Simulation summary

substitutional S on the O site near the interface of amorphous HfO2 on monolayer WS2, within a-HfO2, 6.0 Å beyond interface 1, first shell of 3 Hf by r2SCAN+rVV10 (remark: one site in one model; the same calculation in HSE06 missed its lab check) -> +2/0 transition energy above the valence-band top of single-layer WS2 0.28 eV